First-principles data

Calculations on Bi3 C2 Sc6 (I4/mmm) with PET-OMat-S (machine-learned potential) yield a C44 of 25.05 GPa, an isotropic Poisson ratio (VRH) of 0.276, a longitudinal wave speed c_L in a polycrystal of 4.348 km/s, a transverse wave speed c_T in a polycrystalline solid of 2.420 km/s and a Debye temperature Θ_D from the average sound velocity of 286.0 K.
With GAM, we obtain for Cd1 S1 (P42/mnm) a C44 of 14.06 GPa and an isotropic Poisson ratio (VRH) of 0.353. Experimentally, Cd1 S1 (P63mc) has a Poisson's ratio of 0.38.
Calculations on La3 Lu1 O9 Y2 (P3m1) with MACE-MPA-0+D3(BJ) (machine-learned potential) yield a C44 of 22.05 GPa and an isotropic Poisson ratio (VRH) of 0.357.
Calculations on Sc6RuGe2 (P-62m) with PET-MAD-S 1.6 (machine-learned potential) yield a C44 of 52.78 GPa, an isotropic Poisson ratio (VRH) of 0.285, a longitudinal wave speed c_L in a polycrystal of 5.252 km/s, a transverse wave speed c_T in a polycrystalline solid of 2.882 km/s and a Debye temperature Θ_D from the average sound velocity of 349.9 K.
With MACE-MPA-0 (machine-learned potential), we obtain for Al2 C1 Ga1 (P63/mmc) a C44 of 14.60 GPa, an isotropic Poisson ratio (VRH) of 0.310, a longitudinal wave speed c_L in a polycrystal of 5.716 km/s, a transverse wave speed c_T in a polycrystalline solid of 2.997 km/s and a Debye temperature Θ_D from the average sound velocity of 417.2 K.
Calculations on F3 Li1 Na2 O3 W1 (R3) with GGA-PBEsol yield a C44 of 25.20 GPa, a highest phonon frequency at q = 0 for the cell used in the calculation of 926.4 cm-1, an isotropic Poisson ratio (VRH) of 0.283, a longitudinal wave speed c_L in a polycrystal of 4.323 km/s, a transverse wave speed c_T in a polycrystalline solid of 2.379 km/s and a Debye temperature Θ_D from the average sound velocity of 339.9 K.
With SevenNet-0 (machine-learned potential), we obtain for Al4 Cu1 Ni1 Ru2 (I4mm) a C44 of 46.65 GPa, an isotropic Poisson ratio (VRH) of 0.396, a longitudinal wave speed c_L in a polycrystal of 5.468 km/s, a transverse wave speed c_T in a polycrystalline solid of 2.272 km/s and a Debye temperature Θ_D from the average sound velocity of 325.1 K.
With PET-OMAD-S (machine-learned potential), we obtain for Mg1 Mo2 Si2 (P4/mbm) a C44 of 123.8 GPa, an isotropic Poisson ratio (VRH) of 0.237, a longitudinal wave speed c_L in a polycrystal of 7.166 km/s, a transverse wave speed c_T in a polycrystalline solid of 4.209 km/s and a Debye temperature Θ_D from the average sound velocity of 570.5 K.